Calculated properties

| Formula | Symmetry | System | Theory | Remark | Result |
|---|---|---|---|---|---|
| TaC | Fm3̄m | silicon-for-carbon substitution | optB86b-vdW on r2SCAN geometries | not checked against measurements | solution energy (against bulk Si and diamond) 3.91 eV |
| Mo₂N | I4₁/amd | tungsten-for-molybdenum substitution | PBEsol on r2SCAN geometries | not checked against measurements; the host's order may not be its lowest; the perfect host can distort, which makes this less sure; may not be converged with the cell's size | solution energy (against bulk W and bulk Mo) -0.05 eV |
| low-k organosilicate glass (SiCOH) with a 1:3 CH3:Si ratio (Si₃₀C₁₀O₅₅H₃₀ supercell) | - | one H2 molecule, at one cell's lowest site, centred 2.97 Å from the nearest atom of the undisturbed glass, closest contact H to O 2.78 Å | rev-vdW-DF2 on r2SCAN+rVV10 geometries | not checked against measurements; the glass is a bond-switching model | solution energy (from the free gas, negative if bound) -0.12 eV |
| Nb | Im-3m | interstitial N, most stable site, N next to 6 Nb, N taken from NH3 with release of H2 | PBEsol on rescaled r2SCAN geometries | the same calculation in r2SCAN missed its lab check on heats of solution | solution energy (without zero-point energy) -1.53 eV; solution energy (with zero-point energy from r2SCAN) -1.95 eV |
| interstitial Al in amorphous TaB₂ | - | relaxed from the largest voids, mean over sites | PBEsol on r2SCAN geometries | not checked against measurements; a learned potential made the glass; the glass settled further at some sites | solution energy (against bulk Al) 0.24 eV |
| excess Al atom in a SiC:H dielectric with 42% H | - | charge 0, mean over cells' lowest sites | r2SCAN+rVV10 on r2SCAN geometries | not checked against measurements; the glass is a bond-switching model | solution energy (against bulk Al) 1.22 eV; solution energy (against a free Al atom) -2.51 eV |
| amorphous SiO2 of ordinary density, built by bond switching | - | one He atom, at one cell's lowest site, centred 3.07 Å from the nearest atom of the undisturbed glass, closest contact He to O 3.08 Å | r2SCAN on r2SCAN+rVV10 geometries | not checked against measurements; the glass is a bond-switching model | solution energy (from the free gas, negative if bound) -0.01 eV |
| amorphous silicon oxycarbide with 9% C and no H (modelled as Si42C10O64) | - | one Kr atom, at one cell's lowest site, centred 3.49 Å from the nearest atom of the undisturbed glass, closest contact Kr to O 3.49 Å | rev-vdW-DF2 on r2SCAN+rVV10 geometries | not checked against measurements; the glass is a bond-switching model | solution energy (from the free gas, negative if bound) -0.33 eV |
| Ni₃Si | Pm3̄m | N trapped at a vacancy of Ni, N next to 5 Ni, including the vacancy's formation, N taken from N2 gas, removed Ni referred to the pure element | PBEsol on rescaled r2SCAN geometries | not checked against measurements | solution energy (without zero-point energy) 2.51 eV; solution energy (with zero-point energy from r2SCAN) 2.56 eV |
| amorphous SiO₂ (OH/Si = 1/6, modeled as Si₃₆O₇₅H₆) | - | one Ne atom, at one cell's lowest site, centred 3.01 Å from the nearest atom of the undisturbed glass, closest contact Ne to H 3.01 Å | PBE0-D3(BJ) on r2SCAN+rVV10 geometries | not checked against measurements; the glass is a bond-switching model | solution energy (from the free gas, negative if bound) -0.09 eV |
| Sb interstitial in hydrogenated amorphous silicon carbonitride (a-SiCN:H, 39 at.% H) | - | charge +2, Fermi level at mid-gap, mean over cells' lowest sites | DFT (r2SCAN) | not checked against measurements; the glass is a bond-switching model | solution energy (against bulk Sb) 4.51 eV; solution energy (against a free Sb atom) 1.97 eV |
| RuAl | Pm3̄m | tin-for-aluminum substitution, rich limits set by the pure elements or spontaneous vacancies, ignoring other compounds | PBEsol on r2SCAN geometries | not checked against measurements | solution energy (Ru-rich, Sn from bulk Sn) -0.10 eV; solution energy (Al-rich, Sn from bulk Sn) 1.15 eV |
| a-Ga₂O₃ | - | one H2 molecule, at one cell's lowest site, centred 2.44 Å from the nearest atom of the undisturbed glass, closest contact H to O 2.29 Å | PBE0-D3(BJ) on r2SCAN+rVV10 geometries | not checked against measurements; a learned potential made the glass; for the intact gas, which may also react with the glass | solution energy (from the free gas, negative if bound) 0.01 eV |
| interstitial Ca in amorphous Si₃N₄ | - | charge 0, mean over cells' lowest sites | DFT (r2SCAN) | not checked against measurements; a learned potential made the glass; the guest binds to a flaw of the glass in some cells | solution energy (against bulk Ca) -2.04 eV; solution energy (against a free Ca atom) -4.15 eV |
| interstitial Au in amorphous Ti₄₂C₁₇N₄₁ | - | relaxed from the largest voids, mean over sites | RPBE on r2SCAN geometries | not checked against measurements; a learned potential made the glass | solution energy (against bulk Au) 1.48 eV |
| SiBCN (amorphous, 8 at% H, model formula Si₂₈B₂₄N₅₄C₈H₁₀) | - | one Ne atom, at one cell's lowest site, centred 3 Å from the nearest atom of the undisturbed glass, closest contact Ne to H 3.00 Å | r2SCAN+rVV10 | not checked against measurements; the glass is a bond-switching model | solution energy (from the free gas, negative if bound) -0.18 eV; zero-point correction to the solution energy 0.01 eV |
| Ti₂AlN | P6₃/mmc | cobalt-for-aluminum substitution | RPBE on r2SCAN geometries | not checked against measurements | solution energy (against bulk Co and bulk Al) 1.11 eV |
| Si₂₇C₁₈O₄₅H₅₄ model of porous organosilicate glass (SiCOH) with two methyls for every three silicon atoms | - | one H2O molecule, at one cell's lowest site, centred 2.37 Å from the nearest atom of the undisturbed glass, closest contact H to O 2.02 Å | r2SCAN on r2SCAN+rVV10 geometries | not checked against measurements; the glass is a bond-switching model | solution energy (from the free gas, negative if bound) -0.36 eV |
| P-doped amorphous SiO2 (PSG) with eight Si atoms for every P atom (simulation cell Si₃₂P₄O₇₄) | - | one Kr atom, at one cell's lowest site, centred 3.08 Å from the nearest atom of the undisturbed glass, closest contact Kr to O 3.18 Å | PBE0-D3(BJ) on r2SCAN+rVV10 geometries | not checked against measurements; the glass is a bond-switching model | solution energy (from the free gas, negative if bound) -0.22 eV |
| Cu | Fm3̄m | substitutional sodium dopant | DFT (r2SCAN) | not checked against measurements | solution energy (against bulk Na) 1.59 eV |
| Al | Fm-3m | H trapped at a vacancy, H next to 3 Al, including the vacancy's formation, H taken from H2 gas | DFT (r2SCAN) | not checked against measurements | solution energy (without zero-point energy) 1.17 eV; solution energy (with zero-point energy) 1.20 eV |
| one excess Al atom in amorphous Si-rich silicon nitride (SiN) hydrogenated to 13 at.% H | - | charge +3, Fermi level at mid-gap, mean over cells' lowest sites | PBEsol on r2SCAN geometries | not checked against measurements; the glass is a bond-switching model | solution energy (against bulk Al) 3.28 eV; solution energy (against a free Al atom) -0.53 eV |
| TiSi₂ | Fddd | interstitial zinc | RPBE on r2SCAN geometries | not checked against measurements | solution energy (against bulk Zn) 2.84 eV |
| Ti2N | P42/mnm | Ge on Ti's site | PBEsol on r2SCAN geometries | not checked against measurements | solution energy (against bulk Ge and bulk Ti) 3.52 eV |
| interstitial Ag in amorphous SiO₂ | - | charge 0, mean over cells' lowest sites | HSE06 on r2SCAN geometries | not checked against measurements; a learned potential made the glass | solution energy (against a free Ag atom) 0.08 eV |
| Ru2Al3 | I4/mmm | Cl trapped at a vacancy of Ru, Cl next to 4 Ru and 5 Al, one Al atom moved from its own site to a site of Ru, including the vacancy's formation, Cl taken from Cl2 gas, removed Ru referred to the pure element | PBEsol on rescaled r2SCAN geometries | not checked against measurements | solution energy (without zero-point energy) 3.20 eV; solution energy (with zero-point energy from r2SCAN) 3.24 eV |
| an extra Si atom in amorphous Ta50C25N25 | - | relaxed from the largest voids, mean over sites | RPBE on r2SCAN geometries | not checked against measurements; a learned potential made the glass; the glass settled further at some sites | solution energy (against bulk Si) 0.63 eV |
| borophosphosilicate glass (BPSG) with 3 B and 2 P atoms per 14 Si atoms (Si₂₈B₆P₄O₇₅ cell) | - | one CO2 molecule, at one cell's lowest site, centred 2.8 Å from the nearest atom of the undisturbed glass, closest contact C to O 2.82 Å | r2SCAN on r2SCAN+rVV10 geometries | not checked against measurements; the glass is a bond-switching model | solution energy (from the free gas, negative if bound) -0.17 eV |
| MoSi₂ | I4/mmm | titanium-for-molybdenum substitution, rich limits set by the pure elements or spontaneous vacancies, ignoring other compounds | optB86b-vdW on r2SCAN geometries | not checked against measurements; may not be converged with the cell's size | solution energy (Mo-rich, Ti from bulk Ti) 0.23 eV; solution energy (Si-rich, Ti from bulk Ti) -1.15 eV |
| hydrogenated amorphous silicon carbonitride (a-SiCN:H, 39 at.% H, Si₃₆N₂₂C₂₈H₅₄ cell) | - | one CO molecule, at one cell's lowest site, centred 2.79 Å from the nearest atom of the undisturbed glass, closest contact C to H 2.69 Å | r2SCAN on r2SCAN+rVV10 geometries | not checked against measurements; the glass is a bond-switching model; for the intact gas, which may also react with the glass | solution energy (from the free gas, negative if bound) -0.08 eV |
| TiN | Fm-3m | O trapped at a vacancy of N, O next to 6 Ti, including the vacancy's formation, O taken from O2 gas, removed N referred to the pure element | RPBE on rescaled r2SCAN geometries | not checked against measurements | solution energy (without zero-point energy) -1.63 eV; solution energy (with zero-point energy from r2SCAN) -1.61 eV |
| IrAl | Pm3̄m | O trapped at a vacancy of Al, O next to 4 Al and 1 Ir, one Ir atom moved from its own site to a site of Al, including the vacancy's formation, O taken from H2O with release of H2, removed Al referred to the pure element | r2SCAN+rVV10 on rescaled r2SCAN geometries | not checked against measurements; the real crystal is probably full of vacancies, unlike this ideal one | solution energy (without zero-point energy) 4.38 eV; solution energy (with zero-point energy from r2SCAN) 4.15 eV |